a single Co adatom on two layers of pseudomorphic Ru on Rh(111)
functional: RPBE
remark: the same calculation in r2SCAN+rVV10 missed its lab check on metal adatoms; the added element's arrangement is assumed
adsorption energy from the free atom (negative if bound): -3.439 eV

a single Al adatom on Ru(0001) under 1.5% of biaxial tension
functional: r²SCAN+rVV10
remark: this method missed its lab check on metal adatoms
adsorption energy from the free atom (negative if bound): -4.649 eV

a single Co adatom on Ag(111) under 3% of biaxial tension
functional: r²SCAN+rVV10
remark: this method missed its lab check on metal adatoms
adsorption energy from the free atom (negative if bound): -2.627 eV

lone V ad-atom on Pd(111)
functional: r²SCAN+rVV10
remark: this method missed its lab check on metal adatoms; functionals disagree on its spin; the slab's magnetism may be an artefact
adsorption energy from the free atom (negative if bound): -4.432 eV

isolated Ti_ad on Co(0001) (biaxial tension, ε = 3%)
functional: RPBE
remark: the same calculation in r2SCAN+rVV10 missed its lab check on metal adatoms
adsorption energy from the free atom (negative if bound): -4.809 eV

a single Ir adatom on Nb(110)
functional: PBEsol
remark: the same calculation in r2SCAN+rVV10 missed its lab check on metal adatoms
adsorption energy from the free atom (negative if bound): -8.333 eV

adsorbed Ta monomer on ML 1T-HfS2
functional: r²SCAN+rVV10
remark: this method missed its lab check on metal adatoms
adsorption energy from the free atom (negative if bound): -5.179 eV

a single Os adatom on monolayer 1T-ZrS2
functional: rev-vdW-DF2
remark: the same calculation in r2SCAN+rVV10 missed its lab check on metal adatoms
adsorption energy from the free atom (negative if bound): -5.668 eV

isolated S adatom on the bare TaC(100) surface
functional: r²SCAN+rVV10
remark: not checked against measurements
adsorption energy from the free atom (negative if bound): -4.292 eV

a single Ti adatom on Ir(100)
functional: RPBE
remark: the same calculation in r2SCAN+rVV10 missed its lab check on metal adatoms
adsorption energy from the free atom (negative if bound): -6.821 eV

isolated Ta_ad on Cu(111) (biaxial tension, ε = 3%)
functional: RPBE
remark: the same calculation in r2SCAN+rVV10 missed its lab check on metal adatoms
adsorption energy from the free atom (negative if bound): -3.327 eV

lone sodium adatom on monolayer MoTe2
functional: r²SCAN+rVV10
remark: this method missed its lab check on metal adatoms
adsorption energy from the free atom (negative if bound): -1.108 eV

adsorbed H monomer on ML 1T-HfSe2
functional: PBEsol
remark: not checked against measurements
adsorption energy from the free atom (negative if bound): -1.435 eV

a single Mn adatom on monolayer h-BN
functional: r²SCAN+rVV10
remark: this method missed its lab check on metal adatoms
adsorption energy from the free atom (negative if bound): -0.166 eV

one Cl atom adsorbed on clean p(2×2)-reconstructed Si(100) with asymmetric dimers
functional: HSE06+D3(BJ)//r²SCAN+rVV10
remark: not checked against measurements; D3's coefficients switch near this geometry
adsorption energy from the free atom (negative if bound): -3.988 eV

individual In atom on the (100) surface of W
functional: RPBE
remark: the same calculation in r2SCAN+rVV10 missed its lab check on metal adatoms
adsorption energy from the free atom (negative if bound): -3.042 eV